| crystal | symmetry | case | functional | Δz above the unrelaxed step-edge atoms [Å] | lateral position relative to the bulk-terminated step edge (lower-terrace side positive) [Å] | shortest Cd-Ni interatomic distance [Å] |
|---|---|---|---|---|---|---|
| nickel (Ni) | No. 225 | solute Cd on the (111) surface, unreconstructed, with the A step (close-packed, with a square microfacet), on the vicinal (557) surface with terraces 12.0 Å wide, one Cd per 7.3 Å of step, with Cd in place of a step-edge Ni atom | GGA-PBEsol | 0.32 | 0.21 | 2.57 |